DFT results

| Crystal | System | Functional | Remark | Result |
|---|---|---|---|---|
| amorphous SiO2 with a surface OH density of 4.1 nm⁻² | reaction O-H* + O-SnMe(NMe2)2* → (O)2SnMe(NMe2)* + HNMe2 (later ligand exchange; following O-H* + SnMe(NMe2)3 → O-SnMe(NMe2)2* + HNMe2; the grafted Sn is bonded to one O of the surface), 1.45 nm² cell | HSE06-D3(BJ)//r2SCAN+rVV10 | one patch of a glass that a learned potential made | theoretical gap between the highest occupied and lowest unoccupied levels of the unreacted thin slab (surface states included) 4.75 eV; vacuum-referenced highest occupied level of the unreacted slab -5.83 eV; pre-reaction slab LUMO (vs. vacuum) -1.09 eV; theoretical band gap of the thin slab at the transition state (surface states included) 4.96 eV; theoretical energy gap of the reacted thin slab including surface states once any gaseous product has left 4.63 eV; E_HOMO − E_vac of the slab after the reaction step with any gaseous product removed -6.11 eV |
| Br-terminated Si(100)-(2×1) (one Br per dimer atom) | etch step (*Si)SiBr3 + Cl2(g) → *SiCl + SiBr3Cl(g) (Cl2 breaking the last Si-Si back bond; once the site has reacted with 2 Br2), 1.18 nm² cell | HSE06-D3(BJ)//r2SCAN+rVV10 | includes the strain of a crowded layer; its k-points omit Γ, so the gap may be too wide | theoretical gap between the highest occupied and lowest unoccupied levels of the thin slab before reaction, including surface states 2.04 eV; vacuum-aligned HOMO level of the starting slab -6.44 eV; E_LUMO (slab, before reaction, vs. vacuum) -4.39 eV |